DFT results

Q: What does HSE06 hybrid DFT give for Ag_Si in 3C-silicon carbide [#216] (3C polytype, charge -2, spin 1/2, about C3v symmetry, nucleus: C with 3 Si at 1.80 to 1.81 Å and 1 Ag at 2.15 Å, 3.51 Å from the atom with the most spin, mean of 3 alike)?
A: The A(¹³C) principal value (smallest in magnitude) is -0.24 MHz, the ¹³C hyperfine tensor eigenvalue with the second-largest absolute value is -0.81 MHz, the largest-magnitude principal value of the ¹³C hyperfine tensor is 15.0 MHz and the core contribution to A_iso(¹³C) is -5.65 MHz.

Q: What does HSE06 hybrid DFT give for the Mg_C-B_C associate in cubic diamond (carbon) (charge 0, spin 1/2, about Cs symmetry, nucleus: C with 4 C at 1.50 to 1.56 Å, 1.5 Å from the atom with the most spin, mean of 2 alike)?
A: The A(¹³C) principal value (smallest in magnitude) is -10.3 MHz, the ¹³C hyperfine tensor eigenvalue with the second-largest absolute value is -16.6 MHz, the largest-magnitude principal value of the ¹³C hyperfine tensor is -18.0 MHz and the core contribution to A_iso(¹³C) is 0.05 MHz.